| Formula | Symmetry | System | Functional | Remark | Result | observed |
|---|---|---|---|---|---|---|
| Cd3SSe2 | No. 44 | - | HSE06@PBE | - | calculated band gap 1.53 eV | - |
| ZrSSe | - | sheet, two layers, turned 180°, Se over Zr | LDA | - | ionization potential 5.87 eV | - |
| WSeTe | - | isolated sheet | rSCAN | doubtful: it includes the strain energy of another functional's geometry | formation energy -0.30 eV/atom | - |
| silver aluminum telluride (AgAlTe2) | No. 156 | - | PBEsol | - | lattice constant a 4.400 Å; lattice constant c 7.236 Å; density 5.338 g/cm³; mean distance to the nearest neighbour 2.625 Å; mean distance from Al to its 4 nearest neighbours 2.708 Å | - |
| vanadium dioxide(R) | - | - | revPBE | - | magnetic moment 0.33 μB/atom | - |
| InGaSSe | - | isolated sheet, 2L, parallel, top-layer Se over bottom-layer In | HSE06+D3(BJ) | doubtful | electron affinity 4.51 eV | - |
| InBAl2Sb2P2 | Pmm2 | - | MACE-MPA-0 (machine-learned potential) | - | volume 23.5 Å³/atom | - |
| In4AsPSb2 | No. 7 | 2:2 superlattice | r²SCAN | - | density 5.402 g/cm³; mean distance to the nearest neighbour 2.653 Å; lattice constant a 7.710 Å; lattice constant b 8.892 Å; lattice constant c 7.686 Å; β of the conventional cell 109.3 ° | - |
| SiGeC6 | No. 115 | 1:1 superlattice | PBE | - | density 4.275 g/cm³; mean distance to the nearest neighbour 1.711 Å; lattice constant a 2.832 Å; lattice constant c 8.367 Å; mean distance from Ge to its 4 nearest neighbours 1.909 Å; mean distance from Si to its 4 nearest neighbours 1.840 Å | - |
| lithium oxychloride (Li3OCl) | No. 221 | - | MACE-MPA-0 (machine-learned potential) | - | volume 12.0 Å³/atom | - |
| MoSSe | - | isolated sheet | PBE+D3(BJ) | doubtful | ionization potential 5.24 eV | - |
| Ag2InSn | P2/c | 4 + 4 superlattice | PBEsol | - | density of states within about 0.4 eV of the Fermi level 0.338 states/eV per atom | - |
| Cu2ScAlO4 | No. 164 | 1:1 superlattice | PBEsol | - | electron effective mass 0.60 m_e | - |
| Mn2CoNiSi2 | No. 187 | 1:1 superlattice | PBEsol | - | volume 11.0 Å³/atom | - |
| FePt2Ni | No. 47 | - | LDA | - | magnetic moment 0.89 μB/atom | - |
| Hf2S2TeSe | No. 156 | - | PBE+D3(BJ) | - | volume 24.0 Å³/atom | - |
| Pt2GeSi | No. 26 | - | PBE | - | volume 16.2 Å³/atom | - |
| Al3Sn | No. 139 | - | PBEsol | - | volume 19.0 Å³/atom | - |
| Al2Ga2P2AsSb | No. 81 | 2:2 superlattice | PET-OMat-S (machine-learned potential) | - | bulk modulus 65 GPa | - |
| TaNbSi2C4 | No. 156 | 2:2 superlattice | PBEsol | - | density of states within about 0.4 eV of the Fermi level 0.375 states/eV per atom | - |
| indium monosulfide (InS) | - | isolated sheet | HSE03 | - | ionization potential 6.83 eV | - |
| Co2Pd2BiSbAs2 | Pmm2 | 2 + 2 superlattice | r²SCAN | - | formation energy -0.12 eV/atom | - |
| SnBiSbTe4 | - | isolated sheet, bilayer, 180° twist, Te on top of Te | LDA | doubtful | electron affinity 4.54 eV | - |
| La2ScAlO6 | No. 123 | 1:1 superlattice | GW (G0W0@PBE) | - | calculated band gap 4.12 eV | - |
| HfZrW2N4 | No. 164 | 1:1 superlattice | SevenNet-0 (machine-learned potential) | - | elastic constant C44 70.31 GPa; Poisson's ratio (Hill average) 0.382; longitudinal speed of sound in a polycrystal 6.229 km/s; transverse speed of sound in a polycrystal 2.723 km/s; elastic Debye temperature 413.9 K | - |
| Co2Ni2GeSi3 | No. 6 | - | PBEsol | - | formation energy -0.55 eV/atom | - |
| tin diselenide (SnSe2) | - | isolated sheet, bilayer, parallel stacking, Se over Se | PBE+D3(BJ) | - | ionization potential 5.92 eV | - |
| LaLuGeI2 | - | sheet, two layers, parallel, I over Lu | PBE+D3(BJ) | - | binding energy of the two layers 0.248 J/m² | - |
| MnFe2Co | No. 187 | - | PBE | doubtful | density of states within about 0.4 eV of the Fermi level 1.292 states/eV per atom; spin polarisation near the Fermi level -6.05 %; largest spin moment on one atom 1.391 μB | - |
| WZ gallium arsenide | - | - | PBEsol | - | hole mass (harmonic mean over directions) 0.080 m_e | GaAs (F-43m): hole mass = 0.5 m_e (298 K) |
| PZT 50/50 (Pb2ZrTiO6) | No. 99 | 1:1 superlattice | HSE03 | - | calculated band gap 2.82 eV | - |
| Pb2HfTiN4 | No. 26 | 2:2 superlattice | PBE | - | electron effective mass 0.47 m_e | - |